Computed values

We ran r2SCAN on monoclinic ordered Ba1.5Sr3.5In2 (space group C2/m, no. 12) and found that its mean Bader charge on barium atoms is 1.01 e, its mean Bader charge on strontium atoms is 1.09 e and its mean Bader charge on indium atoms is -2.57 e. When monoclinic Ca(NH3)(H5BN)2 (space group P2_1/c, no. 14) is calculated with r2SCAN+rVV10, the mean Bader charge on calcium atoms is 1.59 e, the mean Bader charge on boron atoms is 1.93 e, the mean Bader charge on nitrogen atoms is -1.41 e and the mean Bader charge on hydrogen atoms is -0.09 e. When HfTa6Mo2 (space group C2/m) is calculated with r2SCAN, the mean Bader charge on hafnium atoms is 1.05 e, the mean Bader charge on tantalum atoms is 0.09 e and the mean Bader charge on molybdenum atoms is -0.79 e. When Hf2NiPd3 (space group P4mm) is calculated with r2SCAN, the mean Bader charge on hafnium atoms is 1.71 e, the mean Bader charge on nickel atoms is -0.64 e and the mean Bader charge on palladium atoms is -0.92 e. We ran r2SCAN on Fe6ZnGe6 (space group P6/mmm) and found that its mean Bader charge on iron atoms is 0.20 e, its mean Bader charge on zinc atoms is 0.46 e and its mean Bader charge on germanium atoms is -0.28 e. When monoclinic NaMn(AsO4)(CO3) (space group P2_1, no. 4) is calculated with r2SCAN+U, the mean Bader charge on sodium atoms is 0.91 e, the mean Bader charge on manganese atoms is 2.05 e, the mean Bader charge on carbon atoms is 2.37 e, the mean Bader charge on arsenic atoms is 2.87 e and the mean Bader charge on oxygen atoms is -1.17 e. We ran r2SCAN on monoclinic CoNiSn6 (space group C2/m, no. 12) and found that its mean Bader charge on cobalt atoms is -0.39 e, its mean Bader charge on nickel atoms is -0.43 e and its mean Bader charge on tin atoms is 0.14 e. We ran r2SCAN on Zr2Mo4In3C3 (space group C2/c) and found that its mean Bader charge on zirconium atoms is 1.66 e, its mean Bader charge on molybdenum atoms is 0.76 e, its mean Bader charge on indium atoms is -0.45 e and its mean Bader charge on carbon atoms is -1.67 e. When tetragonal ScMgIn6 (space group P4/mmm, no. 123) is calculated with r2SCAN, the mean Bader charge on scandium atoms is 1.39 e, the mean Bader charge on magnesium atoms is 1.49 e and the mean Bader charge on indium atoms is -0.48 e. When hexagonal Y2Ni3Zn (space group P6_3/mmc, no. 194) is calculated with r2SCAN, the mean Bader charge on yttrium atoms is 1.47 e, the mean Bader charge on nickel atoms is -0.84 e and the mean Bader charge on zinc atoms is -0.41 e. When hexagonal NiNb3S6 (space group P6_322, no. 182) is calculated with r2SCAN, the mean Bader charge on nickel atoms is 0.81 e, the mean Bader charge on niobium atoms is 1.60 e and the mean Bader charge on sulfur atoms is -0.94 e. When Sr6InAl (space group I4/mmm) is calculated with r2SCAN, the mean Bader charge on strontium atoms is 0.66 e, the mean Bader charge on indium atoms is -2.00 e and the mean Bader charge on aluminum atoms is -1.96 e. When C10H8CoN14 (space group C2/c) is calculated with r2SCAN+rVV10, the mean Bader charge on cobalt atoms is 1.46 e, the mean Bader charge on carbon atoms is 1.27 e, the mean Bader charge on nitrogen atoms is -1.18 e and the mean Bader charge on hydrogen atoms is 0.30 e. When orthorhombic Cs2TeOF4 (space group Cmcm, no. 63) is calculated with r2SCAN, the mean Bader charge on cesium atoms is 0.92 e, the mean Bader charge on tellurium atoms is 2.53 e, the mean Bader charge on oxygen atoms is -1.21 e and the mean Bader charge on fluorine atoms is -0.79 e. When Zr2Co4P3 (space group P-62m) is calculated with r2SCAN, the mean Bader charge on zirconium atoms is 1.71 e, the mean Bader charge on cobalt atoms is -0.13 e and the mean Bader charge on phosphorus atoms is -0.97 e. When BiSc3N2 (space group P63/mmc) is calculated with r2SCAN, the mean Bader charge on bismuth atoms is -0.98 e, the mean Bader charge on scandium atoms is 1.66 e and the mean Bader charge on nitrogen atoms is -2.00 e.